DFT results

Task: estimate the DFT-PBE result for CuBa (P6_3/mmc, no. 194) (ε_biax = +3.6% in the (11-20) plane, all other strains zero).
Answer: mean nearest-neighbour distance 2.985 angstrom, shortest Ba–neighbor distance in the first coordination shell 3.350 angstrom and distance from Ba to its farthest first-shell neighbor 3.409 angstrom

Q: What does DFT-PBEsol give for CaFBr (P4/nmm, no. 129) (with the lattice vectors of CaFCl)?
A: The mean nearest-neighbour distance is 2.521 angstrom and the mean Br-site bond distance (CN = 13) is 3.122 angstrom.

Q: What does DFT-PBE give for V3TaO8 (Pmmm, no. 47) (with the lattice vectors of TaNb3O8)?
A: The mean nearest-neighbour distance is 1.982 angstrom and the mean V-site bond distance (CN = 6) is 2.049 angstrom.

Q: What does DFT-PBE give for CoMo2S4 (C2/m, no. 12) (ε_biax = -2.25% in the (010) plane, all other strains zero)?
A: The mean nearest-neighbour distance is 2.300 angstrom, the shortest Mo–neighbor distance in the first coordination shell is 2.363 angstrom and the distance from Mo to its farthest first-shell neighbor is 2.920 angstrom.

Q: What does DFT-PBEsol give for Ag6CS (P-6m2) (on the lattice of Na6CS)?
A: The mean nearest-neighbour distance is 2.518 angstrom and the mean distance between the Ag site and its first-shell neighbors is 2.913 angstrom.

Q: What does DFT-PBEsol give for HZO (HfZrO4) (P-4m2, no. 115) (with the lattice vectors of HfTiO4)?
A: The mean nearest-neighbour distance is 2.052 angstrom and the mean Zr-site bond distance (CN = 4) is 2.053 angstrom.

Q: What does DFT-PBE give for AlB2-type yttrium diboride (P6/mmm, no. 191) (ε_biax = +2% in the (0001) plane, all other strains zero)?
A: The mean nearest-neighbour distance is 2.206 angstrom, the shortest B–neighbor distance in the first coordination shell is 1.941 angstrom and the distance from B to its farthest first-shell neighbor is 1.941 angstrom.

Q: What does DFT-PBE give for Hg3Li (P63/mmc) (on the lattice of Hg3Ga)?
A: The mean nearest-neighbour distance is 3.160 angstrom and the mean Li-site bond distance (CN = 12) is 3.270 angstrom.